Calculated properties

compound; space group; system; theory; remark; result
hydroxylated (-111) face of monoclinic-phase HfO2 bearing 2.3 terminal and 2.3 bridging OH groups per square nanometer; -; "Mo atom (in MoO2; bonded to 2 O, and to 3 O of the surface) of the adsorbed product of the step O-H* + O-MoO2Cl* → (O)2MoO2* + HCl (earlier: MoO2Cl2 binds at O-H and loses Cl as HCl), coverage 0.76 per nm²"; PBEsol ΔSCF on r²SCAN+rVV10 geometries; "not checked against measurements; the product may have lower forms; less sure for a transition metal in a compound"; Mo 3d5/2 binding energy shift with respect to Mo bound to 2 O and 2 Cl atoms in gaseous MoO2Cl2 -2.61 eV
adsorbed SiH2CH3 on CoSi(100) (mixed Co/Si termination, PF3 precoverage 4.3 nm⁻²); -; 1.17 nm² cell; rev-vdW-DF2; -; "q_ads (Bader) 0.20 e; adsorption-induced work function change -0.28 eV; highest-frequency harmonic mode of the adsorbate 3083 cm⁻¹"
Ge(111) surface with each topmost Ge atom bonded to one H atom; -; etch step (*Ge)GeH3 + HCl(g) → *GeH + GeH3Cl(g) (HCl breaking the last Ge-Ge back bond), 1.25 nm² cell; rev-vdW-DF2//r²SCAN+rVV10; not checked against measurements; "energy change on adsorption of the intact reactant (negative if bound) -0.12 eV; reaction energy from separated reactants to separated products -0.02 eV; reaction energy from separated reactants to adsorbed products -0.23 eV; desorption energy of the gas-phase product 0.21 eV"
exit-channel complex of the gas-phase Ti(CH3)F3 + Al(CH3)3 → Ti(CH3)2F2 + Al(CH3)2F ligand exchange; -; singlet; ωB97X-D3(BJ); -; "Al-F internuclear distance for the bond formed in going from reactants to products 1.81 Å; Mayer bond order of the Al–F bond formed in the reaction 0.59"
the aqueous cleavage of the Si-Si bond of SiH(SiH3)2-SiH3 (a cluster model of silicon) by F⁻; -; no further explicit waters, etchant at 1 mol/L, associative path; r²SCAN-D4/SMD//B3LYP-D4; "this method missed its lab check; with so few waters the separated reactants lie too high, so the etchant seems too reactive"; "G(reactant complex) − G(separated reactants) at 25 °C -4.8 kJ mol⁻¹; ΔG‡(TS1) vs. separated reactants (Si–F formation, 25 °C) -3.1 kJ mol⁻¹; Gibbs free energy of the intermediate (adduct) relative to the separated reactants at 25 °C -29.3 kJ mol⁻¹; product-complex free energy at 25 °C, referenced to the free reactants 26.1 kJ mol⁻¹"
RhAl (rhodium aluminide); No. 221; Ge incorporated on the Rh sublattice (GeRh); optB86b-vdW on r²SCAN geometries; not checked against measurements; solution energy of Ge relative to bulk Ge and bulk Rh 3.60 eV
amorphous In-Ga-Zn-O (In:Ga:Zn = 2:1:2); -; Zn atom (bonded to 4 O at 1.92 to 2.07 Å), defect-free, quenched sample 6; DFT (r2SCAN); "such values missed their lab check; a learned potential made the glass"; "⁶⁷Zn NQCC (C_Q) -16.6 MHz; asymmetry parameter η of the electric field gradient tensor 0.89"
aqueous conversion of [Ge(H2PO4)2(OH)3]⁻ (trigonal bipyramidal, singlet, ligand bound by 2 phosphoryl O, protonated at phosphoryl O ×4) to [Ge(HPO4)(H2PO4)(OH)2]⁻ (tetrahedral, singlet, ligand bound by 2 phosphoryl O, protonated at phosphoryl O ×3); -; "balanced by liquid water; ligand, in any protonation state: phosphate"; LC-ωPBE-D3(BJ)/SMD//B3LYP-D4 with no outer waters; not checked against measurements; standard Gibbs free energy change at 25 °C -15.7 kJ mol⁻¹
luzonite-type Ga0.75Al0.25As; -; Li incorporated on the Al sublattice (LiAl), an ordered alloy; hybrid DFT (HSE06); not converged with the cell's size; emission bandwidth at 300 K for electron capture by a center of charge -1 0.35 eV
HCHO on the (100) surface of iridium; -; -; RPBE//rev-vdW-DF2; the same calculation in rev-vdW-DF2 missed its lab check; "adsorption energy (negative values indicate binding) -0.61 eV; formation energy relative to CH4(g), H2O(g) and H2(g) 1.76 eV"
Pt2Si (diplatinum silicide); No. 139; free-standing [110] NW (diameter 0.46 nm), 6 atoms per repeat, as Pt4Si2; RPBE on rescaled r²SCAN geometries; partly reconstructed from the ideal cut; density of states at the Fermi level 0.392 states/(eV atom)
a free-standing (0001) film of 7 cation layers cut from wurtzite (P63mc) GaN; -; 2×2 cell, with 3 × (OH⁻ added on the positive face and H⁺ added on the negative face) per 35 Å² cell; r²SCAN+rVV10; not checked against measurements; "(d_1,2 − d_bulk)/d_bulk for cation planes numbered from the +P face 8.3 %; (d_2,3 − d_bulk)/d_bulk for cation planes numbered from the +P face -0.3 %; (d_3,4 − d_bulk)/d_bulk for cation planes numbered from the +P face -0.1 %; (d_4,5 − d_bulk)/d_bulk for cation planes numbered from the +P face -0.1 %; (d_5,6 − d_bulk)/d_bulk for cation planes numbered from the +P face -0.1 %; (d_6,7 − d_bulk)/d_bulk for cation planes numbered from the +P face 0.2 %"
clean Ru(0001) surface; -; "band of the skeletal bend at C bonded to two C, O and Ru (mixed with the rock of CH3 bonded to C; the 2nd highest in wavenumber of 4 such; one mode per cell) at the reacting site after the step Cu(acac)2 → Cu(acac)* + acac*, 1.0 nm² cell"; r²SCAN+rVV10; the product may have lower forms; contribution of the assigned motion to the band 23 %
rutile titanium dioxide; -; Cr incorporated on the Ti sublattice (CrTi), charge -1, spin 3/2, about D2h symmetry; DD-PBE0 on HSE06 geometries; -; "total spin population on the Cr atoms 2.77 electrons; total spin population on the O atoms 0.11 electrons; total spin population on the Ti atoms 0.12 electrons"
B3-type AlN with cation-site occupancies of 8.33% B and 8.33% Y; -; stress-free, one quasi-random Al40B4Y4N48 cell; r²SCAN+rVV10; -; volume/cation 21.00 Å^3
glassy GeS2; -; one N2 molecule, at one cell's bottleneck, centred 2.5 Å from the nearest atom of the undisturbed glass, closest contact N to S 2.93 Å; r²SCAN+rVV10; a learned potential made the glass; "jump distance 8.6 Å; largest net host-atom displacement for the hop across the barrier 0.3 Å; single-hop migration barrier from the shallower site (coarser settings) 0.41 eV; Em of that single hop from its lower-energy site (coarser settings) 0.76 eV"
a-Ga-Zn-O (cation ratio Ga:Zn = 2:1); -; "Ga atom (bonded to 5 O; 2.44 Å from the defect) at interstitial H (charge +1; as a hydroxyl; nearest metals Zn at 2.3 Å, Ga at 2.4 Å, Zn at 2.8 Å, Ga at 3.0 Å and Ga at 3.1 Å)"; LAK on r²SCAN geometries; "such values missed their lab check; a learned potential made the glass"; ⁷¹Ga NMR quadrupolar coupling parameter C_Q -11.2 MHz
tetragonal Hf0.5Zr0.5O2:Sc,W (P42/nmc, 12.5% Sc and 6.25% W relative to all cations); -; stress-free, one quasi-random Hf13Zr13Sc4W2O64 cell; r²SCAN+rVV10; the tetragonal cell is distorted, and is tetragonal only on average; volume/cation 33.54 Å^3
reaction Ti(N(CH3)2)3Cp(g) + 4 SiH3Cl(g) → TiSi2(s) + CpH(g) + 3 CH3NCH2(g) + 2 SiCl2(g) + 7 H2(g); -; -; r²SCAN+rVV10//rev-vdW-DF2; this method missed its lab check, putting depositions too far uphill; "E_elec(products) − E_elec(reactants) 7.87 eV; ΔrG at 200 °C, pi = 1 bar for every gas 2.02 eV; ΔrG at 300 °C, pi = 1 bar for every gas 0.96 eV; ΔrG at 400 °C, pi = 1 bar for every gas -0.10 eV"
Si GB diffusion in bcc Mo (along the Σ3(112)[1-10] STGB); -; -; DFT (r2SCAN); this method missed its lab check; "diffusion barrier of the Si_MoV_Mo pair along [1-10] 1.48 eV; diffusion barrier of the Si_MoV_Mo pair along [11-1] 1.39 eV; migration energy of the Si interstitial or interstitialcy along [1-10] 1.31 eV; migration energy of the Si interstitial or interstitialcy along [11-1] 1.35 eV"
a-In-Ga-O (cation ratio In:Ga = 2:1); -; "In atom (bonded to 6 O; 3.36 Å from the defect) at an O vacancy (charge +2; the missing O was bonded to 2 In and 1 Ga; nearest metals Ga at 2.6 Å, In at 2.6 Å, In at 2.8 Å, In at 3.2 Å and In at 3.4 Å)"; DFT (r2SCAN); "such values missed their lab check, which had only other elements; a learned potential made the glass; includes a lasting rearrangement of the glass"; "nuclear quadrupole interaction constant C_Q(¹¹⁵In) -256 MHz; asymmetry parameter η of the electric field gradient tensor 0.81"
Ni2Si (dinickel silicide); No. 62; Co2Si-type structure, axes b < a < c, in shear on (010) along [001], other stresses relaxed; RPBE; not checked against measurements; γ_eng at τ_peak 17.5 %
a shorted capacitor of polar (Pca21) ZrO2 (001) between Co-ended CoSi2(001) electrodes; -; 8 cation planes thick, fluorite-type CoSi2 strained to fit the film, abrupt single-domain model, polarization counted from cubic fluorite; RPBE on r²SCAN+rVV10 geometries; "the same calculation in r2SCAN+rVV10 missed its lab check; includes any change in the interface's bonding"; switching-induced shift of the electron injection barrier (P away from minus toward the electrode) -1.44 eV
m-zirconia; -; Ti incorporated on the Zr sublattice paired with an O vacancy (TiZr–VO), charge +1, spin 1/2, on the O site with 3 Zr at a mean 2.09 Å, about C1 symmetry, nucleus: Ti with 6 O at 1.95 to 2.33 Å, part of the defect and with the most spin; DD-PBE0 on HSE06 geometries; -; local spin population from Voronoi analysis 0.859 electrons
the gas-phase protolysis Rh(CH2CHCH2)3 + HBr → Rh(CH2CHCH2)2Br + CH3CHCH2; -; -; transition-state theory with Eckart tunneling on PW6B95-D3(BJ)//ωB97X-D3(BJ); the same calculation in ωB97M-V missed its lab check on rates; "log10(k∞/cm³ molecule⁻¹ s⁻¹) at 100 °C -16.9; log10(k∞/cm³ molecule⁻¹ s⁻¹) at 200 °C -16.3; log10(k∞/cm³ molecule⁻¹ s⁻¹) at 300 °C -15.8; log10(k∞/cm³ molecule⁻¹ s⁻¹) at 400 °C -15.5"
In substituting for Pd in amorphous Pd80Si20; -; mean over sites; DFT (r2SCAN); "not checked against measurements; a learned potential made the glass; some hops end in hardly any well; only 2 sites gave a value; sites were chosen for an easy hop of the host's atom"; activation barrier for a jump into an adjacent vacant Pd site 0.14 eV
amorphous In-Ga-Zn oxide (In:Ga:Zn = 2:1:1); -; "O atom (bonded to 3 In and 1 Ga; 3.77 Å from the defect) at an O vacancy holding two H (charge 0; as two H on metals; the missing O was bonded to 3 In; nearest metals In at 1.9 Å, In at 2.1 Å, In at 2.3 Å, In at 3.1 Å and Ga at 3.4 Å)"; DFT (r2SCAN); "not checked against measurements; a learned potential made the glass; with the core hole its sign may differ"; "O 1s XPS binding energy shift (initial-state approximation) referenced to the mean of all O sites in the defect-free film 0.39 eV; initial-state ΔBE(O 1s) vs. the same atom without the defect -0.08 eV"
clean GaSb (110) facet; -; "reaction Al(CH3)3(g) → Al(CH3)2* + CH3* (dissociative adsorption; Al(CH3)2 goes to the Sb atom and CH3 to the Ga atom) at two bonded surface atoms (bare Ga and bare Sb), 1.58 nm² cell"; r²SCAN+rVV10; -; "difference in zero-point energy between the transition state and the adsorbed state 0.00 eV; ZPE correction to the transition state energy, referenced to the separated reactants 0.06 eV; zero-point vibrational energy (ZPVE) correction to the adsorption energy of the reactant before it reacts 0.06 eV; zero-point vibrational energy (ZPVE) correction to the reaction energy of the product relative to the separated reactants 0.06 eV"
amorphous In-Ga-Zn oxide (In:Ga:Zn = 3:2:1); -; "In atom (neighbours O at 2.14, 2.14, 2.15, 2.18 and 2.22 Å; nearest metal Ga at 3.03 Å; 2.02 Å from the defect) at an O vacancy (charge +2; the missing O was bonded to 3 In; nearest metals In at 2.0 Å, In at 2.3 Å, In at 2.4 Å, Ga at 3.1 Å and Ga at 3.4 Å)"; DFT (r2SCAN); "such values missed their lab check, which had only other elements; a learned potential made the glass"; "nuclear quadrupole interaction constant C_Q(¹¹⁵In) 231 MHz; asymmetry parameter η of the electric field gradient tensor 0.50"
GaAlSb2; P-4m2; P on Ga's site, an ordered alloy; DD-RSH-CAM; -; lowest stable defect charge state 0.00 e
4H-silicon carbide; -; interstitial C paired with the H interstitial (C_{i}–H_{i}), net spin 0 μB at charge +1 and 1 μB at charge 0; hybrid DFT (HSE06); such values missed their lab check; "emission bandwidth at 0 K for electron capture by a center of charge +1 0.48 eV; full width at half maximum of the emission band at 0 K for hole capture at charge 0 0.46 eV"
(110)-oriented BaTiO3/BaSnO3 perovskite superlattice; -; 1 and 1 cation planes in turn, stress-free, space group P4mm, pseudocubic axes a ≤ b; PBEsol on r²SCAN+rVV10 geometries; not checked against measurements; "average Born effective charge of Ti along the a axis 5.86 e; ⟨Z*bb⟩ of Ti 5.86 e; average c-axis Born charge of titanium 5.23 e; average Born effective charge of O along the a axis -2.75 e; ⟨Z*bb⟩ of O -2.75 e; average c-axis Born charge of oxygen -2.57 e"